Computed values

Ti3Ge (Pm-3n) by r2SCAN (remark: doubtful: two programs disagree under PBEsol) → extinction coefficient at 589 nm 3.464
Pb3Hg2S5 (C2/m) by HSE06 → density 7.803 g/cm³, mean distance to the nearest neighbour 2.614 Å, lattice constant a 12.74 Å, lattice constant b 5.992 Å, lattice constant c 8.662 Å, β of the conventional cell 130.4 °
HgZn3S2Se2 (R3m), +2% biaxial strain in the (0001) plane by PBEsol → volume 22.8 Å³ per atom
Ca₄TeSF₄ (Cmmm, orthorhombic), uniaxially strained by -1.2% along [010] by PBEsol → volume 17.6 Å³ per atom
Ag6SeO6 (R-3), on the lattice of Ag6TeO6 by HSE06 → calculated smallest direct gap 1.327 eV
BaMg₂AgSi (I4mm, tetragonal), +3% (001) biaxial strain, out-of-plane dimension fixed by r2SCAN → mean distance to the nearest neighbour 2.914 Å, shortest distance from Mg to its first shell of neighbours 2.820 Å, longest distance from Mg to its first shell of neighbours 2.953 Å
Sr4AgCu3 (Pmm2), -0.5% uniaxial strain along [100] by vdW-DF → density of states within about 0.2 eV of the Fermi level 0.547 states/eV per atom
Li₂GaMnSe₄ (P2/m, monoclinic), ferromagnetic configuration by HSE06 → calculated band gap 0.00 eV
Mg3In2O6 (R3m) by SevenNet-l3i5 (machine-learned potential) → lowest optical phonon at the zone centre (negative if imaginary) 56.76 cm⁻¹
IrRh5Al8 (P2/m) by OFR2 → calculated band gap 0.00 eV
Sr₂CuPAs (Cmc2₁, orthorhombic) by PBEsol → elastic Debye temperature 246.7 K
Li₃ScAs₂ (P-3m1, trigonal) by HSE12 → volume 15.8 Å³ per atom
Pd₂Cd (C2/m, monoclinic), in the unit cell of Pd₂In by PET-OMat-S (machine-learned potential) → shear modulus (Hill average) 36.64 GPa, Young's modulus (Hill average) 99.48 GPa, Poisson's ratio (Hill average) 0.357, longitudinal speed of sound in a polycrystal 3.948 km/s, transverse speed of sound in a polycrystal 1.860 km/s, elastic Debye temperature 242.4 K
ZrSn₂PtS₈ (P3m1, trigonal) by r2SCAN+rVV10 → calculated band gap 0.90 eV
TlIn₄I₅ (R-3m, rhombohedral) by LAK (remark: doubtful) → hole mass (harmonic mean over directions) 0.324 m_e
Ge₅C (Fmmm, orthorhombic) by GFN1-xTB (tight binding) → calculated band gap 0.00 eV